Calculated properties

F6 Ni3 O6 Sb4 (I-43m) was studied in r²SCAN+U, where its number of 2p electrons per oxygen atom in filled states equals 5.1, its mean energy of the filled oxygen 2p states measured from the valence band edge equals -2.89 eV, its number of 2p electrons per fluorine atom in filled states equals 5.7 and its mean energy of the filled fluorine 2p states measured from the valence band edge equals -2.80 eV.
Y2MnInC (P4/mmm) was studied in DFT-r2SCAN, where its number of 4d electrons per yttrium atom in filled states equals 2.1, its yttrium 4d band centre (filled states only, Fermi level at zero) equals -2.31 eV, its number of 3d electrons per manganese atom in filled states equals 5.4, its manganese 3d band centre (filled states only, Fermi level at zero) equals -3.11 eV, its number of 5s electrons per indium atom in filled states equals 1.2 and its indium 5s band centre (filled states only, Fermi level at zero) equals -5.86 eV.
La6CTe5 (C2/m) was studied in r²SCAN+rVV10, where its number of 5d electrons per lanthanum atom in filled states equals 2.1, its number of 4f electrons per lanthanum atom in filled states equals 0.2, its lanthanum 4f band centre (filled states only, Fermi level at zero) equals -2.22 eV, its number of 2p electrons per carbon atom in filled states equals 3.2, its carbon 2p band centre (filled states only, Fermi level at zero) equals -1.83 eV and its number of 5s electrons per tellurium atom in filled states equals 1.6.
Co1 Ga5 Ir4 (P4/mmm) was studied in DFT-r2SCAN, where its number of 4p electrons per gallium atom in filled states equals 2.2 and its gallium 4p band centre (filled states only, Fermi level at zero) equals -5.36 eV.
Cr1 Nb1 W2 (F-43m) was studied in DFT-r2SCAN, where its number of 4d electrons per niobium atom in filled states equals 4.3, its niobium 4d band centre (filled states only, Fermi level at zero) equals -2.50 eV, its number of 5d electrons per tungsten atom in filled states equals 4.9, its tungsten 5d band centre (filled states only, Fermi level at zero) equals -2.60 eV, its number of 3d electrons per chromium atom in filled states equals 5.1 and its chromium 3d band centre (filled states only, Fermi level at zero) equals -1.68 eV.
Hf1 Ta4 W1 (C2/m) was studied in DFT-r2SCAN, where its number of 5d electrons per hafnium atom in filled states equals 3.1, its hafnium 5d band centre (filled states only, Fermi level at zero) equals -1.73 eV, its number of 5d electrons per tantalum atom in filled states equals 4.0, its tantalum 5d band centre (filled states only, Fermi level at zero) equals -1.85 eV, its number of 5d electrons per tungsten atom in filled states equals 5.0 and its tungsten 5d band centre (filled states only, Fermi level at zero) equals -2.03 eV.
Within DFT-r2SCAN, Cu2 In1 Tm2 (P4/mbm) is found to have a number of 5d electrons per thulium atom in filled states of 2.2, a thulium 5d band centre (filled states only, Fermi level at zero) of -2.23 eV, a number of 3d electrons per copper atom in filled states of 9.7, a copper 3d band centre (filled states only, Fermi level at zero) of -3.44 eV, a number of 5s electrons per indium atom in filled states of 1.2 and an indium 5s band centre (filled states only, Fermi level at zero) of -5.88 eV.
Within r²SCAN+rVV10, Ag2 Al1 Sb1 Se4 (P1) is found to have a number of 4p electrons per selenium atom in filled states of 4.7 and a mean energy of the filled selenium 4p states measured from the valence band edge of -3.02 eV.
Within r²SCAN+rVV10, BaCaBr4 (P2/c) is found to have a number of 5p electrons per barium atom in filled states of 6.0, a mean energy of the filled barium 5p states measured from the valence band edge of -11.11 eV, a number of 4p electrons per bromine atom in filled states of 5.8 and a mean energy of the filled bromine 4p states measured from the valence band edge of -1.20 eV.
Within DFT-r2SCAN, Rh2Cm5O12 (C2/m) is found to have a number of 2p electrons per oxygen atom in filled states of 4.8 and an oxygen 2p band centre (filled states only, Fermi level at zero) of -3.42 eV.
Within DFT-r2SCAN, columbite-type zinc metavanadate is found to have a number of 3d electrons per zinc atom in filled states of 9.9, a mean energy of the filled zinc 3d states measured from the valence band edge of -4.30 eV, a number of 3d electrons per vanadium atom in filled states of 2.9, a mean energy of the filled vanadium 3d states measured from the valence band edge of -3.36 eV, a number of 2p electrons per oxygen atom in filled states of 4.8 and a mean energy of the filled oxygen 2p states measured from the valence band edge of -2.59 eV.
Mn1 O6 Sb1 Sn1 (C2/c) was studied in r²SCAN+U, where its number of 5s electrons per antimony atom in filled states equals 0.7, its mean energy of the filled antimony 5s states measured from the valence band edge equals -8.44 eV, its number of 5p electrons per antimony atom in filled states equals 1.0, its mean energy of the filled antimony 5p states measured from the valence band edge equals -4.97 eV, its number of 2p electrons per oxygen atom in filled states equals 5.0 and its mean energy of the filled oxygen 2p states measured from the valence band edge equals -2.94 eV.
ordered Ba0.8125Ca0.1875 (Amm2) was studied in DFT-r2SCAN, where its number of 5p electrons per barium atom in filled states equals 6.0 and its barium 5p band centre (filled states only, Fermi level at zero) equals -14.67 eV.
Within DFT-r2SCAN, La6CoSn2S14 (P3) is found to have a number of 5d electrons per lanthanum atom in filled states of 1.7, a number of 4f electrons per lanthanum atom in filled states of 0.2, a mean energy of the filled lanthanum 4f states measured from the valence band edge of -1.52 eV, a number of 3d electrons per cobalt atom in filled states of 7.4, a mean energy of the filled cobalt 3d states measured from the valence band edge of -2.33 eV and a number of 5s electrons per tin atom in filled states of 1.1.
Pb2CmSbO6 (C2/c) was studied in DFT-r2SCAN, where its number of 2p electrons per oxygen atom in filled states equals 4.9 and its mean energy of the filled oxygen 2p states measured from the valence band edge equals -2.65 eV.
Ba4 O12 Ti3 U1 (I4/mmm) was studied in r²SCAN+U, where its number of 5p electrons per barium atom in filled states equals 5.9, its mean energy of the filled barium 5p states measured from the valence band edge equals -12.99 eV, its number of 6d electrons per uranium atom in filled states equals 1.6, its mean energy of the filled uranium 6d states measured from the valence band edge equals -5.88 eV, its number of 5f electrons per uranium atom in filled states equals 2.6 and its mean energy of the filled uranium 5f states measured from the valence band edge equals -3.56 eV.